Relaxed structures from a DFT study of these cases:
- HfCl4 adsorbed on a full inhibitor layer of phenylphosphonic acid (bound by PhPO3H2 → PC6H6O3* + ½ H2; 4.7 per nm²) on bare Cu(111)
- the reaction [C6H6O3P]* + HfCl4 → Cl* + [C6H6O3P]HfCl3* at a full inhibitor layer of phenylphosphonic acid (bound by PhPO3H2 → PC6H6O3* + ½ H2; 4.7 per nm²) on bare Cu(111)
- the reaction HfCl4 → HfCl3* + Cl* at a full inhibitor layer of phenylphosphonic acid (bound by PhPO3H2 → PC6H6O3* + ½ H2; 4.7 per nm²) on bare Cu(111)
- HfCl4 adsorbed on a full inhibitor layer of phenylphosphonic acid (bound by PhPO3H2 → PC6H6O3* + ½ H2; 4.7 per nm²), less one molecule per cell, on bare Cu(111)
- the reaction HfCl4 → HfCl3* + Cl* at a full inhibitor layer of phenylphosphonic acid (bound by PhPO3H2 → PC6H6O3* + ½ H2; 4.7 per nm²), less one molecule per cell, on bare Cu(111)
- the reaction HfCl4 → HfCl4* (between the inhibitors) at a full inhibitor layer of phenylphosphonic acid (bound by PhPO3H2 → PC6H6O3* + ½ H2; 4.7 per nm²), less one molecule per cell, on bare Cu(111)

They can include metastable forms and reference structures, such as a clean host or a free molecule. Learned potentials proposed many of the starting structures, and made any amorphous part.

A slab (C36Cl4Cu108H36HfO18P6), relaxed in r2SCAN+rVV10 with the first 54 atoms held:
209
Lattice="13.0813 0 0 -6.5407 11.3288 0 0 0 30" pbc="T T F"
Cu 2.907 0 6
Cu 7.267 0 6
Cu 11.628 0 6
Cu 0.727 1.259 6
Cu 5.087 1.259 6
Cu 9.448 1.259 6
Cu -1.454 2.518 6
Cu 2.907 2.518 6
Cu 7.267 2.518 6
Cu 0.727 3.776 6
Cu 5.087 3.776 6
Cu 9.448 3.776 6
Cu -1.454 5.035 6
Cu 2.907 5.035 6
Cu 7.267 5.035 6
Cu -3.634 6.294 6
Cu 0.727 6.294 6
Cu 5.087 6.294 6
Cu -1.454 7.553 6
Cu 2.907 7.553 6
Cu 7.267 7.553 6
Cu -3.634 8.811 6
Cu 0.727 8.811 6
Cu 5.087 8.811 6
Cu -5.814 10.07 6
Cu -1.453 10.07 6
Cu 2.907 10.07 6
Cu 1.454 0 8.056
Cu 5.814 0 8.056
Cu 10.174 0 8.056
Cu -0.727 1.259 8.056
Cu 3.634 1.259 8.056
Cu 7.994 1.259 8.056
Cu 1.454 2.518 8.056
Cu 5.814 2.518 8.056
Cu 10.174 2.518 8.056
Cu -0.727 3.776 8.056
Cu 3.634 3.776 8.056
Cu 7.994 3.776 8.056
Cu -2.907 5.035 8.056
Cu 1.454 5.035 8.056
Cu 5.814 5.035 8.056
Cu -0.727 6.294 8.056
Cu 3.634 6.294 8.056
Cu 7.994 6.294 8.056
Cu -2.907 7.553 8.056
Cu 1.454 7.553 8.056
Cu 5.814 7.553 8.056
Cu -5.087 8.811 8.056
Cu -0.727 8.811 8.056
Cu 3.634 8.811 8.056
Cu -2.907 10.07 8.056
Cu 1.454 10.07 8.056
Cu 5.814 10.07 8.056
Cu 4.344 -0.001 10.122
Cu 2.168 1.229 10.08
Cu 6.526 1.232 10.079
Cu 10.882 1.228 10.128
Cu -0.011 2.519 10.091
Cu 4.351 2.5 10.072
Cu 8.742 2.498 10.105
Cu 2.142 3.783 10.113
Cu 6.527 3.771 10.058
Cu 10.885 3.776 10.109
Cu -0.011 5.024 10.147
Cu 4.325 5.037 10.102
Cu 8.727 5.014 10.114
Cu -2.199 6.304 10.132
Cu 6.537 6.291 10.099
Cu -0.017 7.517 10.141
Cu 8.715 7.55 10.085
Cu -2.164 8.797 10.07
Cu 2.187 8.765 10.097
Cu 6.528 8.782 10.128
Cu 0.007 10.046 10.067
Cu 4.372 10.049 10.123
Cu -4.356 10.073 10.099
Cu 2.186 11.319 10.089
Cu 6.514 11.313 10.086
Cu 2.158 6.269 10.169
Cu 4.356 7.533 10.153
Cu 2.881 2.491 12.028
Cu 7.251 2.506 12.023
Cu -3.581 8.88 12.042
Cu 0.725 1.236 12.069
Cu 5.113 1.265 12.149
Cu 11.593 2.506 12.076
Cu 5.077 3.743 12.052
Cu 7.25 4.961 12.072
Cu -1.532 5.057 12.125
Cu 5.132 6.246 12.132
Cu 9.393 6.266 12.128
Cu 0.731 8.823 12.11
Cu 2.887 10.022 12.079
Cu -5.792 10.07 12.082
Cu -1.401 10.087 12.073
Cu 0.723 11.29 12.088
Cu 2.907 0.033 12.215
Cu 11.634 0.019 12.175
Cu 9.399 1.196 12.2
Cu 0.669 3.707 12.206
Cu 9.424 3.736 12.21
Cu 2.872 4.948 12.196
Cu 0.687 6.321 12.219
Cu 2.89 7.52 12.195
Cu -1.481 7.588 12.209
Cu 7.285 7.559 12.15
Cu 5.098 8.805 12.195
O 8.313 6.981 13.868
O -2.632 8.369 13.976
O 11.989 0.101 14.141
O 5.11 1.638 14.139
O 5.411 5.777 14.075
O 0.269 3.666 14.174
O 0.541 6.248 14.184
O 5.124 8.875 14.232
O 3.059 0.164 14.284
O 8.847 1.113 14.255
O 9.521 3.563 14.285
O 3.13 4.636 14.257
O -1.691 5.273 14.447
O 3.301 7.135 14.458
H 3.99 7.887 14.478
H 6.409 2.322 14.625
H -2.345 4.53 14.589
P -3.959 8.022 14.648
P -0.131 5.015 14.742
P 4.049 5.753 14.743
H -4.293 10.19 14.693
O 7.171 2.951 14.836
O -4.823 9.341 14.771
P 8.665 2.477 14.916
P 4.959 10.231 14.921
P 3.963 1.139 15.022
H 2.992 11.203 14.952
H 3.125 3.19 15.065
H -0.539 10.514 15.099
O 3.436 10.37 15.299
O 3.16 2.346 15.611
H 8.432 5.513 15.908
C -0.792 10.741 16.132
C -3.78 7.431 16.324
C 4.734 0.335 16.419
H 11.129 2.858 16.391
H 5.913 4.295 16.386
H 1.129 3.098 16.496
C 0.085 4.974 16.518
C 4.254 5.663 16.515
C 5.827 10.145 16.486
H -0.401 0.94 16.567
H 5.746 7.999 16.621
C 9.045 2.387 16.664
C 8.853 6.157 16.673
H -0.906 6.86 16.843
H 2.657 7.041 16.944
H 0.704 9.432 16.93
C 5.258 4.849 17.05
H -2.938 9.282 17.045
C 10.346 2.631 17.108
C 0.77 3.912 17.113
C 6.02 8.92 17.123
C 6.245 11.327 17.094
C -0.096 10.126 17.162
H 7.029 1.898 17.257
C -0.37 6.036 17.303
C -3.265 8.282 17.306
C 3.431 6.407 17.363
C 8.042 2.095 17.593
C 4.416 0.627 17.746
H 3.645 1.356 17.964
C 8.933 5.735 17.994
H 8.587 4.745 18.263
C 5.424 4.777 18.427
C 6.561 8.878 18.399
C -6.296 11.289 18.37
C 10.636 2.613 18.466
C 1.009 3.923 18.482
C -0.415 10.42 18.485
C -3.189 7.854 18.623
C -0.139 6.032 18.672
C 3.619 6.345 18.738
Cl 3.332 10.168 18.68
H -1.439 2.829 18.804
H 6.202 4.146 18.841
C -1.432 11.326 18.775
H 0.565 0.877 18.85
C 8.337 2.07 18.95
H 1.566 3.113 18.94
H 6.708 7.925 18.893
C -3.628 6.579 18.968
C 6.919 10.067 19.04
C 0.553 4.979 19.262
C 4.61 5.527 19.27
H -0.499 6.856 19.278
H 0.143 9.956 19.29
C 9.629 2.342 19.388
H 2.99 6.936 19.392
H -2.791 8.521 19.38
H 7.557 1.836 19.666
H 4.866 0.227 19.807
H -3.565 6.242 19.996
H -5.681 10.033 20.013
H 0.743 4.985 20.33
H 4.755 5.485 20.343
H 9.851 2.35 20.449
Hf 4.479 10.462 20.671
Cl 12.335 0.949 21.364
Cl 5.212 8.462 21.587
Cl 2.634 10.872 22.017

A slab (C36Cu108H36O18P6), relaxed in r2SCAN+rVV10 with the first 54 atoms held:
204
Lattice="13.0813 0 0 -6.5407 11.3288 0 0 0 27.5" pbc="T T F"
Cu 2.907 0 6
Cu 7.267 0 6
Cu 11.628 0 6
Cu 0.727 1.259 6
Cu 5.087 1.259 6
Cu 9.448 1.259 6
Cu -1.454 2.518 6
Cu 2.907 2.518 6
Cu 7.267 2.518 6
Cu 0.727 3.776 6
Cu 5.087 3.776 6
Cu 9.448 3.776 6
Cu -1.454 5.035 6
Cu 2.907 5.035 6
Cu 7.267 5.035 6
Cu -3.634 6.294 6
Cu 0.727 6.294 6
Cu 5.087 6.294 6
Cu -1.454 7.553 6
Cu 2.907 7.553 6
Cu 7.267 7.553 6
Cu -3.634 8.811 6
Cu 0.727 8.811 6
Cu 5.087 8.811 6
Cu -5.814 10.07 6
Cu -1.453 10.07 6
Cu 2.907 10.07 6
Cu 1.454 0 8.055
Cu 5.814 0 8.055
Cu 10.174 0 8.055
Cu -0.727 1.259 8.055
Cu 3.634 1.259 8.055
Cu 7.994 1.259 8.055
Cu 1.454 2.518 8.055
Cu 5.814 2.518 8.055
Cu 10.174 2.518 8.055
Cu -0.727 3.776 8.055
Cu 3.634 3.776 8.055
Cu 7.994 3.776 8.055
Cu -2.907 5.035 8.055
Cu 1.454 5.035 8.055
Cu 5.814 5.035 8.055
Cu -0.727 6.294 8.055
Cu 3.634 6.294 8.055
Cu 7.994 6.294 8.055
Cu -2.907 7.553 8.055
Cu 1.454 7.553 8.055
Cu 5.814 7.553 8.055
Cu -5.087 8.811 8.055
Cu -0.727 8.811 8.055
Cu 3.634 8.811 8.055
Cu -2.907 10.07 8.055
Cu 1.454 10.07 8.055
Cu 5.814 10.07 8.055
Cu 4.343 -0.001 10.125
Cu 2.171 1.229 10.08
Cu 6.525 1.228 10.078
Cu 10.88 1.229 10.115
Cu -0.007 2.519 10.09
Cu 4.353 2.501 10.073
Cu 8.74 2.496 10.095
Cu 2.148 3.784 10.118
Cu 6.526 3.772 10.057
Cu 10.886 3.776 10.107
Cu -0.009 5.021 10.15
Cu 4.327 5.039 10.105
Cu 8.728 5.012 10.114
Cu -2.196 6.3 10.135
Cu 6.542 6.292 10.098
Cu -0.019 7.514 10.142
Cu 8.715 7.547 10.087
Cu -2.165 8.793 10.072
Cu 2.186 8.759 10.094
Cu 6.527 8.779 10.138
Cu 0.007 10.043 10.069
Cu 4.373 10.046 10.12
Cu -4.355 10.072 10.099
Cu 2.183 11.313 10.083
Cu 6.513 11.312 10.083
Cu 2.163 6.267 10.173
Cu 4.359 7.538 10.159
Cu 2.886 2.489 12.033
Cu 7.248 2.505 12.012
Cu -3.586 8.878 12.045
Cu 0.727 1.23 12.066
Cu 11.6 2.503 12.066
Cu 5.079 3.744 12.056
Cu -1.526 5.048 12.131
Cu 7.251 4.959 12.076
Cu 5.139 6.259 12.125
Cu 9.396 6.258 12.127
Cu 0.732 8.818 12.108
Cu 2.886 10.012 12.068
Cu -5.792 10.071 12.083
Cu -1.403 10.086 12.073
Cu 0.72 11.286 12.095
Cu 2.908 0.03 12.226
Cu 11.63 0.017 12.153
Cu 9.397 1.189 12.169
Cu 5.113 1.265 12.155
Cu 0.682 3.698 12.209
Cu 9.423 3.726 12.2
Cu 2.884 4.949 12.216
Cu 0.695 6.316 12.214
Cu 2.899 7.52 12.203
Cu -1.48 7.587 12.217
Cu 7.293 7.564 12.165
Cu 5.104 8.818 12.229
O 8.365 6.958 13.872
O -2.569 8.322 13.977
O 11.76 0.213 14.113
O 5.102 1.695 14.14
O 5.459 5.802 14.052
O 8.728 1.064 14.177
O 0.36 3.641 14.2
O 0.553 6.235 14.177
O 3.078 0.178 14.301
O 9.545 3.477 14.258
O 3.184 4.654 14.292
O 5.091 8.981 14.286
O -1.65 5.189 14.404
O 3.345 7.149 14.481
H 4.009 7.923 14.52
H -2.284 4.435 14.565
H 6.411 2.372 14.661
P -0.086 4.986 14.737
P 4.112 5.775 14.749
P -3.892 7.978 14.664
H -4.221 10.151 14.724
O -4.738 9.3 14.829
P 8.66 2.413 14.892
O 7.189 2.958 14.924
P 3.985 1.153 15.035
H -0.722 10.346 14.993
P 4.865 10.338 14.961
H 2.853 11.139 14.993
H 3.146 3.189 15.137
O 3.349 10.378 15.406
O 3.18 2.339 15.671
H 0.378 0.827 15.782
H 8.865 5.339 15.827
C -0.856 10.618 16.037
H 11.254 2.335 16.165
H 6.206 4.586 16.338
C -3.689 7.357 16.328
C 4.793 0.311 16.389
C 0.094 5 16.514
C 4.374 5.699 16.516
C 5.846 10.419 16.452
C 0.255 0.103 16.581
C 9.146 2.2 16.597
H 1.019 3.066 16.596
C 9.158 6.014 16.623
H -0.78 6.957 16.728
H 0.578 9.186 16.73
C 10.501 2.189 16.934
C 5.496 5.038 17.021
H 2.601 6.824 16.99
C -0.131 9.955 17.017
H -3.187 9.294 17.134
C 0.695 3.925 17.17
C -0.307 6.124 17.239
H 7.129 1.989 17.323
C 3.47 6.31 17.388
C -3.343 8.244 17.351
H 4.978 8.664 17.357
C 5.702 9.466 17.461
C 8.181 1.987 17.584
C 1.047 0.166 17.72
C 4.634 0.659 17.73
H 1.786 0.953 17.809
C 9.284 5.559 17.929
H 3.979 1.48 17.998
H 9.115 4.513 18.154
C 10.885 1.976 18.251
C 5.704 4.984 18.394
C -0.312 10.289 18.355
H 11.936 1.965 18.507
C 0.889 3.975 18.545
C -0.108 6.168 18.611
C 6.498 9.532 18.596
C -3.23 7.785 18.656
C -5.641 10.549 18.727
C -1.2 11.299 18.711
H 6.58 4.476 18.783
C 3.695 6.267 18.758
C 8.572 1.777 18.9
C -3.455 6.444 18.944
H 1.362 3.142 19.053
H 0.257 9.773 19.121
C 9.922 1.774 19.233
H -0.429 7.039 19.17
C 0.486 5.093 19.265
C 4.808 5.601 19.261
H 2.998 6.751 19.431
H -2.967 8.481 19.445
H 6.396 8.778 19.367
H -5.01 10.592 19.608
H 7.818 1.612 19.662
H 5.212 0.238 19.753
H -3.357 6.083 19.962
H 10.227 1.61 20.26
H 0.642 5.132 20.338
H 4.98 5.569 20.331

A slab (C36Cu108H36O18P6), relaxed in r2SCAN+rVV10 with the first 54 atoms held:
204
Lattice="13.0813 0 0 -6.5407 11.3288 0 0 0 27.5" pbc="T T F"
Cu 2.907 0 6
Cu 7.267 0 6
Cu 11.628 0 6
Cu 0.727 1.259 6
Cu 5.087 1.259 6
Cu 9.448 1.259 6
Cu -1.454 2.518 6
Cu 2.907 2.518 6
Cu 7.267 2.518 6
Cu 0.727 3.776 6
Cu 5.087 3.776 6
Cu 9.448 3.776 6
Cu -1.454 5.035 6
Cu 2.907 5.035 6
Cu 7.267 5.035 6
Cu -3.634 6.294 6
Cu 0.727 6.294 6
Cu 5.087 6.294 6
Cu -1.454 7.553 6
Cu 2.907 7.553 6
Cu 7.267 7.553 6
Cu -3.634 8.811 6
Cu 0.727 8.811 6
Cu 5.087 8.811 6
Cu -5.814 10.07 6
Cu -1.453 10.07 6
Cu 2.907 10.07 6
Cu 1.454 0 8.055
Cu 5.814 0 8.055
Cu 10.174 0 8.055
Cu -0.727 1.259 8.055
Cu 3.634 1.259 8.055
Cu 7.994 1.259 8.055
Cu 1.454 2.518 8.055
Cu 5.814 2.518 8.055
Cu 10.174 2.518 8.055
Cu -0.727 3.776 8.055
Cu 3.634 3.776 8.055
Cu 7.994 3.776 8.055
Cu -2.907 5.035 8.055
Cu 1.454 5.035 8.055
Cu 5.814 5.035 8.055
Cu -0.727 6.294 8.055
Cu 3.634 6.294 8.055
Cu 7.994 6.294 8.055
Cu -2.907 7.553 8.055
Cu 1.454 7.553 8.055
Cu 5.814 7.553 8.055
Cu -5.087 8.811 8.055
Cu -0.727 8.811 8.055
Cu 3.634 8.811 8.055
Cu -2.907 10.07 8.055
Cu 1.454 10.07 8.055
Cu 5.814 10.07 8.055
Cu 2.187 1.248 10.122
Cu 6.53 1.241 10.08
Cu 10.887 1.224 10.131
Cu -0.008 2.515 10.089
Cu 4.343 2.499 10.131
Cu 8.732 2.497 10.111
Cu 2.155 3.741 10.123
Cu 6.519 3.763 10.069
Cu 10.884 3.772 10.106
Cu -0.007 5.02 10.142
Cu 4.343 5.029 10.077
Cu 8.723 5.011 10.105
Cu -2.201 6.296 10.128
Cu 2.143 6.289 10.093
Cu 6.526 6.29 10.113
Cu -0.025 7.521 10.134
Cu 4.364 7.534 10.139
Cu 8.706 7.541 10.085
Cu -2.174 8.797 10.065
Cu 2.184 8.794 10.08
Cu 6.528 8.779 10.131
Cu 4.379 10.049 10.144
Cu -4.362 10.071 10.09
Cu -0.001 10.052 10.065
Cu -2.198 11.325 10.113
Cu 2.194 11.318 10.091
Cu 6.518 11.317 10.089
Cu 2.862 5.039 12.046
Cu -3.613 8.848 12.032
Cu 0.717 1.234 12.072
Cu 5.141 1.228 12.146
Cu 7.232 2.524 12.051
Cu 11.607 2.503 12.072
Cu 5.061 3.777 12.101
Cu -1.518 5.048 12.121
Cu 7.244 4.989 12.059
Cu 9.388 6.253 12.128
Cu 2.889 7.541 12.112
Cu 0.737 8.822 12.097
Cu 2.898 10.019 12.11
Cu 7.269 10.05 12.076
Cu -1.404 10.069 12.066
Cu 0.742 11.283 12.07
Cu 11.648 0.008 12.209
Cu 9.416 1.207 12.182
Cu 2.899 2.532 12.202
Cu 0.691 3.722 12.187
Cu 9.427 3.744 12.19
Cu 0.721 6.328 12.204
Cu 5.069 6.254 12.17
Cu 7.278 7.531 12.18
Cu -1.468 7.573 12.185
Cu 5.096 8.768 12.225
Cu -3.654 11.314 12.179
O -2.583 8.344 13.85
O 5.122 5.352 14.024
O 8.436 6.846 13.971
O 11.932 0.035 14.215
O 5.279 1.113 14.209
O 8.923 1.156 14.216
O 3.131 2.473 14.248
O 0.38 3.656 14.164
O 0.59 6.247 14.175
O -3.518 11.302 14.229
O 9.409 3.645 14.286
O -1.622 5.195 14.345
O 5.156 8.806 14.282
H 6.36 2.117 14.518
O 7.063 2.865 14.526
H -2.28 4.471 14.534
P 3.825 1.184 14.713
P -0.059 4.997 14.712
H 4.113 7.778 14.699
P -3.805 7.911 14.673
P 8.565 2.504 14.828
H -4.235 10.048 14.751
H 2.837 11.116 14.761
H 3.082 3.739 14.894
O 3.444 7.047 14.935
O -4.703 9.175 14.946
O 3.214 10.196 14.911
P 4.795 10.16 14.905
P 4.165 5.676 15.153
O 3.01 4.673 15.343
H 6.598 7.042 15.92
H 9.265 5.298 15.988
C -3.301 7.354 16.294
H -5.981 11.249 16.295
H 10.606 1.328 16.44
H 5.747 0.067 16.543
C 3.912 1.19 16.503
C 0.103 4.96 16.491
C 8.734 2.38 16.602
H 0.908 6.943 16.593
C 5.29 10.139 16.627
H -0.609 2.937 16.668
C 5.037 5.782 16.709
C -3.407 6.021 16.682
H 2.114 2.346 16.776
C 6.194 6.561 16.806
H -2.755 9.349 16.909
C 6.487 10.736 17.027
C 4.983 0.555 17.139
C 9.859 1.73 17.116
H 6.897 3.405 17.078
C -0.22 3.801 17.198
C 0.637 6.061 17.161
C -2.82 8.306 17.2
C 2.937 1.836 17.266
H 3.561 9.024 17.254
C 7.77 2.896 17.471
C 4.491 9.485 17.569
H 3.613 4.568 17.765
C 4.514 5.163 17.846
C -3.018 5.636 17.959
C 6.812 6.726 18.037
H 7.694 7.348 18.118
H 9.982 4.597 18.254
C 6.885 10.666 18.357
C 5.075 0.562 18.525
C 10.017 1.585 18.487
C 0.848 5.997 18.532
C -2.444 7.919 18.478
C -0.023 3.748 18.571
C 3.039 1.847 18.652
H -5.259 11.118 18.66
C 7.934 2.751 18.844
H 10.882 1.059 18.874
C -2.539 6.582 18.855
C 4.89 9.423 18.896
H 5.915 0.08 19.01
H -0.283 2.848 19.117
C 5.152 5.316 19.072
H 1.275 6.848 19.051
H 2.287 2.365 19.236
C 0.518 4.844 19.237
C 6.296 6.1 19.167
H -2.078 8.663 19.177
C 4.104 1.211 19.281
C 6.089 10.008 19.29
C 9.051 2.096 19.351
H 7.182 3.153 19.512
H 4.272 8.905 19.621
H -2.237 6.278 19.851
H 4.747 4.824 19.95
H 6.79 6.227 20.124
H 0.683 4.799 20.308
H 6.408 9.947 20.324
H 4.182 1.227 20.363
H 9.171 1.981 20.422

A slab (C36Cl4Cu108H36HfO18P6), relaxed in r2SCAN+rVV10 with the first 54 atoms held:
209
Lattice="13.0813 0 0 -6.5407 11.3288 0 0 0 30" pbc="T T F"
Cu 2.907 0 6
Cu 7.267 0 6
Cu 11.628 0 6
Cu 0.727 1.259 6
Cu 5.087 1.259 6
Cu 9.448 1.259 6
Cu -1.454 2.518 6
Cu 2.907 2.518 6
Cu 7.267 2.518 6
Cu 0.727 3.776 6
Cu 5.087 3.776 6
Cu 9.448 3.776 6
Cu -1.454 5.035 6
Cu 2.907 5.035 6
Cu 7.267 5.035 6
Cu -3.634 6.294 6
Cu 0.727 6.294 6
Cu 5.087 6.294 6
Cu -1.454 7.553 6
Cu 2.907 7.553 6
Cu 7.267 7.553 6
Cu -3.634 8.811 6
Cu 0.727 8.811 6
Cu 5.087 8.811 6
Cu -5.814 10.07 6
Cu -1.453 10.07 6
Cu 2.907 10.07 6
Cu 1.454 0 8.056
Cu 5.814 0 8.056
Cu 10.174 0 8.056
Cu -0.727 1.259 8.056
Cu 3.634 1.259 8.056
Cu 7.994 1.259 8.056
Cu 1.454 2.518 8.056
Cu 5.814 2.518 8.056
Cu 10.174 2.518 8.056
Cu -0.727 3.776 8.056
Cu 3.634 3.776 8.056
Cu 7.994 3.776 8.056
Cu -2.907 5.035 8.056
Cu 1.454 5.035 8.056
Cu 5.814 5.035 8.056
Cu -0.727 6.294 8.056
Cu 3.634 6.294 8.056
Cu 7.994 6.294 8.056
Cu -2.907 7.553 8.056
Cu 1.454 7.553 8.056
Cu 5.814 7.553 8.056
Cu -5.087 8.811 8.056
Cu -0.727 8.811 8.056
Cu 3.634 8.811 8.056
Cu -2.907 10.07 8.056
Cu 1.454 10.07 8.056
Cu 5.814 10.07 8.056
Cu 2.156 1.25 10.117
Cu 10.893 1.243 10.103
Cu 6.545 1.259 10.12
Cu 0.003 2.523 10.129
Cu 4.333 2.516 10.114
Cu 8.724 2.507 10.14
Cu 6.534 3.765 10.149
Cu 10.891 3.755 10.096
Cu 0.008 5.005 10.095
Cu 4.358 5 10.142
Cu 8.699 5.003 10.118
Cu -2.191 6.281 10.064
Cu 2.187 6.265 10.11
Cu 6.527 6.271 10.126
Cu -0.012 7.53 10.063
Cu 4.354 7.518 10.088
Cu 8.704 7.546 10.104
Cu -2.209 8.803 10.098
Cu 2.171 8.79 10.056
Cu 6.547 8.82 10.098
Cu -4.371 10.039 10.125
Cu -0.005 10.073 10.073
Cu 4.339 10.053 10.065
Cu -6.533 11.323 10.112
Cu -2.185 11.327 10.074
Cu 2.163 11.319 10.131
Cu 2.159 3.75 10.165
Cu 0.675 8.79 12.037
Cu 5.091 8.789 12.036
Cu 5.075 1.219 12.089
Cu 11.615 2.503 12.107
Cu -1.466 5.075 12.056
Cu -3.621 6.297 12.064
Cu 0.713 6.328 12.093
Cu 5.04 6.29 12.149
Cu -1.446 7.549 12.087
Cu 2.872 7.529 12.106
Cu 7.252 7.578 12.106
Cu 2.872 10.016 12.086
Cu -1.474 10.052 12.095
Cu 5.059 11.247 12.064
Cu -3.604 11.298 12.077
Cu 9.457 1.198 12.162
Cu 0.682 1.29 12.16
Cu 2.853 2.458 12.178
Cu 7.294 2.476 12.165
Cu 5.099 3.722 12.172
Cu 9.502 3.794 12.173
Cu 2.862 5.021 12.172
Cu 7.304 5.045 12.189
Cu -3.603 8.769 12.222
Cu -5.772 10.079 12.194
Cu 0.687 11.287 12.173
Cu 0.664 3.845 12.275
O -0.048 1.562 14.087
O 5.097 3.353 14.126
O 9.617 1.171 14.237
O 2.771 2.301 14.166
O 0.234 4.358 14.202
O 4.99 6.358 14.173
Cl 2.759 8.819 14.181
O -5.577 10.55 14.227
O 9.923 3.705 14.28
O 7.305 5.212 14.264
O -3.666 8.205 14.275
O 5.021 10.857 14.297
H 10.785 0.167 14.421
O 7.641 2.639 14.423
O 6.977 7.723 14.419
H 7.312 3.583 14.5
H 7.978 7.89 14.522
Cl 0.348 10.95 14.499
O 3.053 4.771 14.581
H -2.36 4.978 14.637
H 3.774 5.478 14.585
P 12.962 0.184 14.703
O -1.796 5.808 14.726
P 9.179 2.501 14.824
P 3.714 3.326 14.757
P 6.384 6.303 14.786
O 0.45 6.833 14.828
H -3.992 10.69 14.825
P -0.277 5.489 15.036
O -3.062 10.509 15.142
O -1.375 8.661 15.216
P -2.861 8.96 15.319
Hf 0.633 8.715 15.615
H 5.017 1.219 16.225
C 12.95 0.19 16.49
C 3.895 3.046 16.514
H 9.315 6.456 16.476
H 8.066 0.613 16.65
H 1.885 0.945 16.642
C 9.23 2.428 16.605
H 0.461 3.121 16.62
C 6.241 6.18 16.555
H 6.965 4.151 16.667
H 4.404 10.738 16.669
C -0.211 5.15 16.789
H 5.458 8.178 16.755
C 4.586 1.907 16.947
H 10.355 4.243 16.89
C -3.384 8.52 16.962
H 2.849 4.829 17.118
Cl 2.293 7.792 17.131
C 1.018 0.578 17.183
C 8.58 1.364 17.238
C 6.586 5.001 17.219
C 5.295 11.059 17.197
C 0.184 3.919 17.301
H -0.945 7.126 17.28
C -3.717 7.198 17.267
C 5.735 7.266 17.273
C 9.862 3.407 17.369
C 3.358 3.931 17.448
Cl -0.062 9.885 17.628
C -0.583 6.176 17.661
H -3.039 10.49 17.74
C -3.31 9.471 17.981
C 4.718 1.656 18.306
C 1.052 0.486 18.566
H 5.262 0.777 18.632
C 8.578 1.272 18.621
C 6.436 4.916 18.595
C 9.123 6.836 18.583
C 5.583 7.171 18.648
C 5.332 10.987 18.584
C 0.227 3.736 18.678
C 9.862 3.306 18.756
C 3.487 3.668 18.806
H 8.867 5.813 18.815
C -0.518 5.999 19.032
H 8.073 0.437 19.092
H 1.953 0.78 19.093
H 0.535 2.781 19.077
H 6.706 3.998 19.103
H 4.458 10.635 19.12
C 4.159 2.532 19.235
H 5.186 8.014 19.2
C 13.024 0.025 19.267
H 10.369 4.062 19.341
C 5.935 5.999 19.307
C -3.565 9.103 19.294
C 9.226 2.242 19.38
H 3.067 4.363 19.523
C -0.103 4.774 19.54
C -3.883 7.785 19.595
H -0.789 6.817 19.689
H -3.509 9.847 20.081
H 4.268 2.333 20.297
H 6.519 11.282 20.349
H 5.814 5.928 20.383
H 9.232 2.168 20.462
H -0.047 4.622 20.613
H -4.079 7.494 20.621
